DFT results

gas-phase ion-pair formation e⁻ + TaEtCl → TaEt⁺ (rearranged) + Cl⁻ + e⁻ | r2SCAN-D4//ωB97X-D3(BJ) (remark: not checked against measurements; a ground state's spin is unsure) | minimum energy thermochemically required for the reaction at 0 K 8.16 eV
gas-phase dissociative electron attachment e⁻ + Hf(OiPr)3 → Hf(OiPr)2 + OiPr⁻ | B2GP-PLYP-D3(BJ)//ωB97X-D3(BJ) (remark: not checked against measurements) | minimum energy thermochemically required for the reaction at 0 K 3.22 eV
gas-phase dissociative ionization e⁻ + SiH2=NH → SiH2N⁺ (rearranged) + H + 2 e⁻, parent molecule: silanimine | B2GP-PLYP-D3(BJ)//ωB97X-D3(BJ) (remark: not checked against measurements) | minimum energy thermochemically required for the reaction at 0 K 11.64 eV
gas-phase dissociative ionization e⁻ + SnH2Ph → SnHPh + H⁺ + 2 e⁻ | ωB97M-V//ωB97X-D3(BJ) (remark: not checked against measurements) | minimum energy thermochemically required for the reaction at 0 K 15.37 eV
dissociative electron ionisation of an isolated WHF molecule into WH⁺, atomic fluorine and 2 outgoing electrons | ωB97M-V//ωB97X-D3(BJ) (remark: not checked against measurements) | minimum energy thermochemically required for the reaction at 0 K 13.63 eV
process VF(g) + e⁻ → V⁺(g) + F(g) + 2e⁻ | ωB97M-V//ωB97X-D3(BJ) (remark: not checked against measurements) | minimum energy thermochemically required for the reaction at 0 K 12.18 eV
OH⁻ formation from gaseous La(OH)₃ by electron-induced ion-pair dissociation, leaving La(OH)₂⁺ | B2GP-PLYP-D3(BJ)//ωB97X-D3(BJ) (remark: not checked against measurements) | minimum energy thermochemically required for the reaction at 0 K 8.41 eV
gas-phase ion-pair formation e⁻ + SnH(OMe)2 → SnH(OMe)⁻ + OCH3⁺ (rearranged) + e⁻ | CCSD(T)//ωB97X-D3(BJ) (remark: not checked against measurements) | minimum energy thermochemically required for the reaction at 0 K 8.04 eV
the gas-phase dissociative ionization e⁻ + ZnMe(SiMe3) → Zn(SiMe3) + CH3⁺ + 2 e⁻ | B2GP-PLYP-D3(BJ)//ωB97X-D3(BJ) (remark: not checked against measurements) | minimum energy thermochemically required for the reaction at 0 K 12.66 eV
the gas-phase ion-pair formation e⁻ + ZrCl3(SMe) → ZrCl3⁺ + SMe⁻ + e⁻ | r2SCAN-D4//ωB97X-D3(BJ) (remark: not checked against measurements) | minimum energy thermochemically required for the reaction at 0 K 9.62 eV
the gas-phase dissociative electron attachment e⁻ + MoCl2I → MoClI⁻ + Cl | r2SCAN-D4//ωB97X-D3(BJ) (remark: not checked against measurements) | minimum energy thermochemically required for the reaction at 0 K 1.43 eV
the gas-phase dissociative ionization e⁻ + GaFI2 → GaFI + I⁺ + 2 e⁻ | B2GP-PLYP-D3(BJ)//ωB97X-D3(BJ) (remark: not checked against measurements) | minimum energy thermochemically required for the reaction at 0 K 13.13 eV
electron-induced fragmentation of a free Te(SH) molecule into a singly charged tellurium cation, neutral SH and 2 outgoing electrons | B2GP-PLYP-D3(BJ)//ωB97X-D3(BJ) (remark: not checked against measurements) | minimum energy thermochemically required for the reaction at 0 K 11.12 eV
process CaI(g) + e⁻ → Ca⁺(g) + I(g) + 2e⁻ | B2GP-PLYP-D3(BJ)//ωB97X-D3(BJ) (remark: not checked against measurements) | minimum energy thermochemically required for the reaction at 0 K 8.87 eV
gas-phase dissociative ionization e⁻ + PH2(SiMe3) → PH2⁺ + SiMe3 + 2 e⁻ | CCSD(T)//ωB97X-D3(BJ) (remark: not checked against measurements) | minimum energy thermochemically required for the reaction at 0 K 13.00 eV
gas-phase dissociative electron attachment e⁻ + (CH2SiH3)2 → SiH3CH2CH2⁻ (as loosely held pieces) + SiH3, parent molecule: 1,4-disilabutane | B2GP-PLYP-D3(BJ)//ωB97X-D3(BJ) (remark: not checked against measurements) | minimum energy thermochemically required for the reaction at 0 K 3.00 eV
gas-phase dissociative ionization e⁻ + ZrCl3(NEtMe) → ZrCl2(NEtMe)⁺ (rearranged) + Cl + 2 e⁻ | B2GP-PLYP-D3(BJ)//ωB97X-D3(BJ) (remark: not checked against measurements) | minimum energy thermochemically required for the reaction at 0 K 11.60 eV
dissociative electron ionisation of an isolated MoF₅(OH) molecule into MoF₄(OH)⁺, atomic fluorine and 2 outgoing electrons | r2SCAN-D4//ωB97X-D3(BJ) (remark: not checked against measurements; a structure keeps a stray imaginary mode) | minimum energy thermochemically required for the reaction at 0 K 13.11 eV
gas-phase ion-pair formation e⁻ + RuCpH(CO) → RuH(CO)⁺ + Cp⁻ + e⁻ | PBE0-D3(BJ)//ωB97X-D3(BJ) (remark: not checked against measurements) | minimum energy thermochemically required for the reaction at 0 K 9.94 eV
gas-phase dissociative ionization e⁻ + tmeda → CH3NCH2CH2N(CH3)2⁺ (rearranged) + CH3 + 2 e⁻, parent molecule: tetramethylethylenediamine | PBE0-D3(BJ)//ωB97X-D3(BJ) | minimum energy thermochemically required for the reaction at 0 K 7.95 eV
the gas-phase ion-pair formation e⁻ + Co(CO)(NO)(N2) → Co(CO)(N2)⁺ + NO⁻ + e⁻ | B2GP-PLYP-D3(BJ)//ωB97X-D3(BJ) (remark: not checked against measurements) | minimum energy thermochemically required for the reaction at 0 K 7.96 eV
the gas-phase dissociative electron attachment e⁻ + GeMe2 → GeMe + CH3⁻ | CCSD(T)//ωB97X-D3(BJ) (remark: not checked against measurements; a structure keeps a stray imaginary mode) | minimum energy thermochemically required for the reaction at 0 K 2.68 eV
gas-phase dissociative electron attachment e⁻ + InMe3(thf) → InMe2(thf)⁻ (as loosely held pieces) + CH3, thf: tetrahydrofuran | r2SCAN-D4//ωB97X-D3(BJ) (remark: not checked against measurements) | minimum energy thermochemically required for the reaction at 0 K 1.57 eV
gas-phase dissociative electron attachment e⁻ + OEt → C2H5 + O⁻, parent molecule: ethoxyl radical | CCSD(T)//ωB97X-D3(BJ) (remark: not checked against measurements; a structure keeps a stray imaginary mode) | minimum energy thermochemically required for the reaction at 0 K 2.49 eV